DFT results

| Formula | Theory | Shortest interfacial Zr–Al bond, adsorbate Zr to surface Al [Å] | Shortest interfacial C–Al bond, adsorbate C to surface Al [Å] | Longest zirconium-carbon bond length in the adsorbate [Å] | r(Zr–H) within the adsorbate [Å] | Largest C-C bond length inside the adsorbate [Å] |
|---|---|---|---|---|---|---|
| Zr(CH3)Cp2 adsorbed on Al-terminated D023-ZrAl3(110) | rev-vdW-DF2 | 2.93 | 2.20 | 2.53 | 2.11 | 1.43 |